Computed values

ScPt2Si2 [I4/mmm] / DFT-HSE06 / atomic volume: 16.0 A^3/atom
ScRhPtAu [Pmmm] / DFT-r2SCAN / density of states N(E) averaged over approximately EF ± 0.2 eV: 0.747 states/eV per atom / average vF: 3.506 10⁵ m/s / Drude plasma energy ħω_p averaged over directions: 4.338 eV / ρ0λ averaged over transport directions: 11.28 10⁻¹⁶ Ω m²
CaCo2SiP [I4mm] / DFT-r2SCAN / electron-phonon resistivity at 300 K: 18.4 μΩ·cm
La3Zn2Ga [P4/mmm], (100) biaxial strain, ε = +1.5% / DFT-r2SCAN (remark: without LO-TO splitting) / highest phonon wavenumber at q = 0 (without LO–TO splitting): 116 1/cm